Calculated properties

r²SCAN+D3(BJ) gives Mo2Ti2S5Se3 (P3m1) (sheared by +3.38% between the [11-20] and [1-100] axes) a DOS near E_F (about ±0.4 eV) of 0.234 states/eV per atom, an elastic strain energy of 4.119 meV/atom and a τ_shear of 2.029 GPa.
r²SCAN+rVV10 gives RuCo3Mo4W2 (Amm2) a DOS near E_F (about ±0.4 eV) of 0.762 states/eV per atom, a near-E_F spin polarization of -38.76 % and a maximum atom-resolved spin moment of 1.635 μ_B.